Computed values

With DFT (PBEsol), we obtain for a Ni_In center in cubic In2O3 (In(S6) site, q = +1) a distance from Ni to O (the 6 nearest O) of 1.94 Å and a stretching force constant between Ni and O (the 6 nearest O) of 4.3 eV/Å².

Calculations on a Ni_Al center in sapphire (Al2O3) (charge state +1) with hybrid DFT (HSE06) yield a distance from Ni to O (the 3 nearest O) of 1.87 Å, a stretching force constant between Ni and O (the 3 nearest O) of 8.9 eV/Å², a distance from Ni to O (the 4th to 6th nearest O) of 1.88 Å and a stretching force constant between Ni and O (the 4th to 6th nearest O) of 8.0 eV/Å².